Task: estimate the rVV10 result for SnZr₃SeTe₇ [Pm, #6] (remark: without LO-TO splitting).
Answer: highest phonon wavenumber at q = 0 (without LO–TO splitting) 217 cm^-1

Task: estimate the optB88-vdW result for PSe2 [C2].
Answer: theoretical band gap E_g 1.0 eV

Task: estimate the optB86b-vdW result for YRu₂GeSi [I4mm, #107] (biaxially strained by +3% in the (001) plane) (remark: doubtful: the average over energy may be far from the value at the Fermi level itself, and can even change the other way).
Answer: average DOS within approximately ±0.2 eV of the Fermi level 0.476 states/eV per atom

Task: estimate the HSE06 hybrid DFT result for NiAs-type TiAs [P63/mmc] (+4.5% shear strain between [11-20] and [1-100]).
Answer: theoretical band gap E_g 0.0 eV

Task: estimate the vdW-DF-cx result for ScPdP [F4̄3m, #216].
Answer: K_0 129 GPa

Q: What does r2SCAN+D3(BJ)+SOC give for Ta₂NbMoC₃ [R3m, #160]?
A: The heat of formation is -0.5 eV/atom.

Q: What does DFT (PBEsol) give for SrCaMgS₃ [C2/c, #15]?
A: The heat of formation is -1.9 eV/atom.

Task: estimate the r2SCAN+rVV10 result for SrTa₂S₅O [Cm, #8] (+2% strain applied along the [001] axis).
Answer: ΔE vs. the undeformed cell 0.979 meV atom⁻¹ and applied uniaxial stress (σ > 0 for tension) 0.734 GPa